Simulation summary

At the optB88-vdW//rev-vdW-DF2 level, the reaction SiH2I2* → SiHI2* + H* on Si-terminated TaSi2(10-12) precovered with 9.2 Cl per nm² (1.53 nm² cell) (remark: the same calculation in rev-vdW-DF2 missed its lab check on clean surfaces' barriers; the surface itself rearranges; the layer rearranges into a lower form than its reference; it may split as it lands; the layer has a lower arrangement that the search missed; counts from the reactant's rearranged layer; the top may be too high, as its layer is in a higher form than the reactant's; may include a further rebuilding of the surface; the layer is metastable) shows a forward barrier Ea,fwd, referenced to the adsorbed reactant of 2.00 eV.

According to DD-PBE0 on HSE06 geometries, the Y_Al–B_Al center in wurtzite AlN in P6_3mc, #186 (charge +1, spin 1/2, about Cs symmetry, nucleus: N with 3 Al at 1.91 to 1.94 Å and 1 Y at 2.96 Å, with the most spin) has an isotropic part of the nitrogen-14 hyperfine tensor of 24.7 MHz, a ¹⁴N anisotropic hyperfine constant b (A∥ = a + 2b) of 36.8 MHz, a CQ(¹⁴N) of 5.57 MHz and a Voronoi spin population of the atom of 0.813 electrons.

According to r²SCAN, Zn2SnO4 (P4122) doped with 1.5×10^21 cm^-3 Cl on O sites (3.12% substitution) (periodic array of neutral dopants, site beside 3 Zn and 1 Sn, at the undoped r2SCAN lattice, a competing form, moved to the site beside 2 Zn and 2 Sn, site symmetry 1) (remark: not checked against measurements) has a relative energy versus the ground-state form with site point symmetry 1 of 0.41 eV, an interatomic distance from Cl averaged over its first nearest neighbors (1NN) of 2.498 angstrom, a length of the shortest bond to chlorine of 2.359 angstrom, a longest Cl nearest-neighbor bond length of 2.587 angstrom and a shift of Cl away from its nominal lattice site of 0.38 angstrom.

At the rev-vdW-DF2//r2SCAN+rVV10 level, the etch step *ZrF2 + *O + HF(g) → *ZrF2-F + *O-H (HF splitting its H-F bond; once the site has reacted with 2 HF) on clean monoclinic ZrO2(001) surface (computational cell spanning 1.07 nm² in the surface plane) (remark: not checked against measurements; other bonds change too; the surface is metastable, as it has a lower form) shows a reaction energy from separated reactants to product at the most favorable site found of -1.40 eV.

According to transition-state theory on rev-vdW-DF2//r2SCAN+rVV10, the etch step (*Ge)2(*GeH)Si(OH) + HF(g) + H2O(g) → (*Ge)(*GeH)SiF(OH) + *GeH + H2O(g) (HF breaking the Si-Ge back bond, with H2O as the proton's relay) on Si0.5Ge0.5(100), with OH on each dimer's Si and H on its Ge, on alternate sides of the row (at the Si that starts bonded to O at 1.66, Ge at 2.39, Ge at 2.39 and Ge at 2.46 Å, whose 2.39 Å bond breaks, 1.22 nm² cell) (remark: r2SCAN+rVV10 missed its lab check on barriers; a lower path may exist; one random arrangement of the alloy) has a common logarithm of the rate coefficient in s⁻¹ for crossing the barrier from the adsorbed state at 25 °C of -11.0, a common logarithm of the rate coefficient in s⁻¹ for crossing the barrier from the adsorbed state at 250 °C of -1.0 and a common logarithm of the rate coefficient in s⁻¹ for crossing the barrier from the adsorbed state at 600 °C of 4.3.

At the RPBE//rev-vdW-DF2 level, the reaction Ru(CH2CHCH2)2(cod)* → Ru(CH2CHCH2)(CH2CCH2)(cod)* + H* on Ru(0001) precovered with 7.5 CO per nm² (1.59 nm² cell, cod: 1,5-cyclooctadiene) (remark: any barrier to entering the layer is left out) shows a TS energy vs. gas-phase reactant of 2.10 eV.

At the PBEsol on HSE06 geometries level, Cd on Ga's site next to Sc on Ga's site in wurtzite GaN in P63mc (charge 0, spin 1/2, about Cs symmetry, nucleus: Ga with 4 N at 1.93 to 1.95 Å, 1.95 Å from the atom with the most spin) (remark: the isotropic part lacks core polarization) shows a ⁶⁹Ga isotropic hyperfine coupling of -47.6 MHz and a Ga-69 dipolar hyperfine constant A_dip (A∥ = A_iso + 2A_dip) of 1.61 MHz.

According to r²SCAN, an O atom (bonded to 1 In and 3 Zn; 3.88 Å from the defect) (the higher in coupling of 2 such) at interstitial H (charge +1; as a hydroxyl; nearest metals Zn at 2.3 Å, Zn at 2.4 Å, Zn at 2.8 Å, Zn at 2.8 Å and Zn at 2.8 Å) in amorphous In-Zn oxide (In:Zn = 1:5) (remark: such values missed their lab check; a learned potential made the glass; the sign means little, as η is near 1) has a ¹⁷O C_Q of 1.17 MHz and an EFG asymmetry parameter η of 0.96.

According to harmonic transition-state theory on optB88-vdW//rev-vdW-DF2, the reaction Ir(EtCp)(chd)* → Ir(cyclo[CH2CHCHCHCHCH])(EtCp)* + H* on Ir(111) precovered with 5.6 NH per nm² (1.61 nm² cell, chd: 1,3-cyclohexadiene) (remark: the same calculation in rev-vdW-DF2 missed its lab check on clean surfaces' barriers; the layer rearranges into a lower form than its reference; counts from the reactant's rearranged layer; the search may have missed a lower arrangement of the layer; may be too fast, as any rise to the separated fragments isn't counted) has a log10 of the forward rate constant in s⁻¹ at 200 °C of 1.8, a log10 of the forward rate constant in s⁻¹ at 300 °C of 3.7 and a log10 of the forward rate constant in s⁻¹ at 400 °C of 5.1.

At the r2SCAN-D4/SMD//B3LYP-D4 level, the aqueous cleavage of the Si-O bond of Si(OH)2F-OSiH3 (a cluster model of SiO2) by HF (1 further explicit water, etchant at 1 mol/L, an alternative to the lowest path found, associative path) (remark: this method missed its lab check; a structure keeps a stray imaginary mode) shows a free energy of activation ΔG_act (25 °C, max. rise from reactants or any prior minimum) of 53.0 kJ mol⁻¹.

At the r²SCAN level, an O atom (bonded to 3 Ga; 2.90 Å from the defect) at an O vacancy (charge 0; the missing O was bonded to 3 Ga; nearest metals Ga at 1.4 Å, Ga at 1.7 Å, Ga at 2.5 Å, Ga at 3.3 Å and Ga at 3.4 Å) in amorphous Ga2O3 (remark: such values missed their lab check; a learned potential made the glass) shows a ¹⁷O C_Q of 5.49 MHz and an EFG asymmetry parameter η of 0.53.

At the r²SCAN level, vanadium replacing aluminum in normal spinel Al2MgO4 shows an unpaired electron number in the q = +2 state of 0.0, an unpaired electron number in the q = +1 state of 1, an unpaired electron number in the q = 0 state of 2, an unpaired electron number in the q = -1 state of 3, an on-site magnetic moment of V in the +1 charge state, integrated over the PAW sphere of 0.97 μB and an on-site magnetic moment of V in the 0 charge state, integrated over the PAW sphere of 1.83 μB.

At the r2SCAN on HSE06 geometries level, F on O's site next to F on O's site in HfZrO4 in Pc (polar orthorhombic phase, Hf and Zr in alternate (001) planes, charge +1, spin 1/2, on the O site with 1 Hf and 2 Zr at a mean 2.11 Å and the O site with 2 Hf and 1 Zr at a mean 2.11 Å, about C1 symmetry, nucleus: Zr with 7 O at 2.03 to 2.30 Å, 3.47 Å from the atom with the most spin) (remark: this charge is never the stable one) shows a Voronoi spin population of the atom of 0.010 electrons.

According to r2SCAN+rVV10, a single Au adatom on Ti(0001) under 3% of biaxial tension (remark: this method missed its lab check on metal adatoms) has an adatom adsorption energy E_ads (gas-phase atom as zero, negative if bound) of -4.445 eV.

At the TASK level, an O vacancy near the interface of HfO2/SiO2 on the (110) surface of Si (Si(110)/a-SiO2 interface 1, upper Si face, 0.8 Å inside the SiO2, site with 2 nearest-neighbor Si) (remark: one site in one model; shallow levels aren't counted) shows a charge state stable for all Fermi levels in the Si band gap of 0.00 e.

At the harmonic transition-state theory on RPBE//rev-vdW-DF2 level, the reaction Ir(C2H4)2(Cp)* + H* → Ir(C2H4)2* + CpH* on Si-terminated IrSi(011) (axes b < a < c) (remark: the path may rise further; the barrier may be far too high, as the path may not begin at the reactant's lowest pose; only an estimate, as no saddle converged) shows a log10 of the forward rate coefficient in s⁻¹ per surface site at 200 °C, for unit coverages of the reactants of 3.5, a log10 of the forward rate coefficient in s⁻¹ per surface site at 300 °C, for unit coverages of the reactants of 5.5, a log10 of the forward rate coefficient in s⁻¹ per surface site at 400 °C, for unit coverages of the reactants of 7.0 and a log10 of the reverse rate constant in s⁻¹ at 300 °C, per site at unit coverages of -12.3.